| crystal | symmetry | system | functional | defect formation enthalpy ΔHf [eV] |
|---|---|---|---|---|
| MgLa7 intermetallic | No. 225 | neutral La-on-Mg antisite defect, 32-atom cell, Mg-rich | PBEsol | 0.4 |